* InAl2PAs2 in Imm2, at 0.5 GPa: DFT-HSE06 calculated minimum direct band gap 2.399 eV
* orthorhombic ordered Sc0.4Ga0.6N in Imm2: rev-vdW-DF2 calculated band gap 2.58 eV
* beta-cristobalite O2Si in I-42d, strained +4.5% in shear between [110] and [001]: DFT-PBEsol energy difference ΔE with respect to the unstrained lattice 2.164 meV per atom, tangential stress 1.044 GPa
* tetragonal Ag2GaLuS4 in I-4: DFT-HSE06 mass density 5.091 g cm⁻³, average nearest-neighbor distance 2.396 Å, a-axis lattice constant 5.802 Å, lattice parameter c 11.41 Å, mean Lu-site bond distance (CN = 4) 2.559 Å